Simulation summary

CrNbO4 (I-4m2), (100) surface, 5.8 Å film by DFT (r2SCAN) -> magnetic moment 0.49 μB per atom
Ni3Fe (Pmmn), (100) surface, 8.1 Å film by DFT-PBE -> magnetic moment 1.19 μB per atom
monoclinic VSnSe4 (P2/m) by DFT-PBE -> magnetic moment 0.15 μB per atom
CrSiTe3, sheet by WC -> magnetic moment 0.60 μB per atom
L11 NiCu (R-3m), (11-20) surface, 7.5 Å film by revPBE -> magnetic moment 0.17 μB per atom
cubic Li3GdAg4 (Im-3m) by LAK -> magnetic moment 0.97 μB per atom
tetragonal Ba2RuNbO6 (P4/mmm) by DFT-PBE -> magnetic moment 0.11 μB per atom
monoclinic Fe3PtNi2 (C2/m), (1 0 0)-oriented surface, 7.7 Å film by DFT-PBEsol -> magnetic moment 1.67 μB per atom